Simulation summary

| Compound | Symmetry | Functional | Index of refraction at 589 nm along a principal axis tilted 47° from a | Refractive index at 589 nm for light polarized along b | Principal index of refraction at λ = 589 nm with vibration direction 30° from c |
|---|---|---|---|---|---|
| TlHgPS4 | P21/m | r²SCAN+rVV10 shifted to the HSE06 gap | 2.66 | 2.74 | 2.90 |